Ge1 Ni4 Si3 (R3, no. 146) by DFT-PBEsol → volume per atom 11.6 Å^3/atom